First-principles data

Compound	Space group	System	Functional	Remark	Defect formation energy [eV]
Mo2S3Se	P3m1	neutral Se vacancy, 24-atom cell, from the pure elements	rVV10	doubtful: it includes the strain energy of another functional's geometry	2.03
WMoSe4	P-6m2	neutral Cu_i, 24-atom host supercell, chemical potentials taken from the elemental phases	PBE+D3(BJ)	-	1.94
CaSbAsO6	P312	neutral Cu interstitial, 27-atom cell, from the pure elements	PBE	doubtful: it includes the strain energy of another functional's geometry	3.24
TiMoS3Se	P3m1	neutral V_Se, 24-atom host supercell, chemical potentials taken from the elemental phases	r²SCAN+D3(BJ)	-	1.22
LaCu2Ge2	I4/mmm	neutral V_Ge, 25-atom host supercell, chemical potentials taken from the elemental phases	PBE	-	2.05
tungsten disulphide (WS2)	-	neutral S_W in a sheet, S-rich limit, 36-atom supercell	PBEsol	-	3.23
aluminum nitride (AlN)	-	neutral N_Al in a sheet, Al-rich limit, 32-atom supercell	PBE	-	10.31
WMoGe2Si2	P4mm	neutral V_Ge (next to 1 Mo, 5 Si and 4 W), 24-atom host supercell, chemical potentials taken from the elemental phases	PBEsol	-	2.42
Sn2Si4C5Ge	P3m1	neutral V_Si (site 1 of 4), 36-atom host supercell, chemical potentials taken from the elemental phases	LDA	doubtful: it includes the strain energy of another functional's geometry	-0.28
Ti2CO	R-3m	neutral V_Ti, 28-atom host supercell, chemical potentials taken from the elemental phases	PBEsol	-	3.44
rock-salt gallium(III) nitride	-	neutral V_N, Ga-rich limit, 32-atom supercell	LDA	doubtful: it includes the strain energy of another functional's geometry	1.64
rutile titania	P42/mnm	neutral V_O, O-rich limit, 48-atom supercell	MACE-MPA-0 (machine-learned potential)	-	4.04
dhcp aluminum	-	neutral Al_i, 48-atom host supercell, chemical potentials taken from the elemental phases	AM05	-	3.37
WMoN2	P3m1	neutral B_i, 36-atom host supercell, chemical potentials taken from the elemental phases	r2SCAN	doubtful: it includes the strain energy of another functional's geometry	-0.20
potassium zirconate (K2ZrO3)	Pnma	neutral V_O (next to 2 Zr), 24-atom host supercell, chemical potentials taken from the elemental phases	PBEsol	-	6.24
BTO (BaTiO3)	Pm	neutral V_Ba, biaxially strained by -1% in the (001) plane, supercell of 30 atoms, pure-element chemical potentials	WC	doubtful: it includes the strain energy of another functional's geometry	9.47
CuAlTi2O6	R3	neutral Li_i, 40-atom host supercell, chemical potentials taken from the elemental phases	SevenNet-0 (machine-learned potential)	-	-0.46
Mg3MnTe4	P-4m2	neutral H interstitial, 32-atom cell, from the pure elements	LDA	-	0.25
Al2TeSe	R3m	neutral Al_i, 52-atom host supercell, chemical potentials taken from the elemental phases	r²SCAN+D4	doubtful: it includes the strain energy of another functional's geometry	2.18
BaAl2B2O7	R32	neutral Ba vacancy, 48-atom cell, from the pure elements	PBEsol	-	10.34
rhodochrosite (manganese(II) carbonate)	-	neutral O_i, 40-atom host supercell, chemical potentials taken from the elemental phases	PBE	-	2.47
WC-type niobium mononitride	-	neutral V_Nb, Nb-rich limit, 36-atom supercell	LDA	-	3.89
GeSi3O8	C2/m	neutral V_O (site 1 of 3), 36-atom host supercell, chemical potentials taken from the elemental phases	PBE+D3	doubtful: it includes the strain energy of another functional's geometry	5.12
disilicon carbide (Si2C)	Imm2	neutral V_Si (next to 2 C), Si-rich limit, 30-atom supercell	AM05	doubtful: it includes the strain energy of another functional's geometry	0.74
Ba2As2Se5	P21	neutral V_As (site 1 of 4), 36-atom host supercell, chemical potentials taken from the elemental phases	PBE	-	1.67
HfZr4N5	I4/m	neutral V_N (next to 1 Hf and 5 Zr), 30-atom host supercell, chemical potentials taken from the elemental phases	r2SCAN	-	3.63
CsMn2P2	I4/mmm	neutral Cs vacancy, 25-atom cell, from the pure elements	MACE-MPA-0 (machine-learned potential)	-	0.99
zinc-blende aluminum antimonide	-	neutral V_Al, Sb-rich limit, 32-atom supercell	PET-OMat-S (machine-learned potential)	-	2.28
Sn2S3Se	P3m1	neutral S_i, biaxially strained by +1% in the (0001) plane, supercell of 24 atoms, pure-element chemical potentials	PBE+D3(BJ)	-	1.22
Cu2InGaO4	P-3m1	neutral In_i, 32-atom host supercell, chemical potentials taken from the elemental phases	WC	doubtful: it includes the strain energy of another functional's geometry	3.03
Ga2NP	R3m	neutral H_i, 28-atom host supercell, chemical potentials taken from the elemental phases	MS2	doubtful: it includes the strain energy of another functional's geometry	-0.03
Hf2Ti2CN3	R-3m	neutral N vacancy (next to 6 Ti), 32-atom cell, from the pure elements	PBE	-	2.63